Computed values

O atom in an interstitial position near the boundary between orthorhombic Hf0.5Zr0.5O2(100) and amorphous SiO2, a-SiO2, 1.2 Å from interface 1, bonding 1 O + 1 Si (charge +2) / 1 Hf + 1 Si (charge -2)
functional: HISS
remark: one site in one model; not converged with the cell's size; the same calculation in HSE06 missed its lab check
defect charge transition energy (0/-2) above the valence band edge of orthorhombic Hf0.5Zr0.5O2: 2.94 eV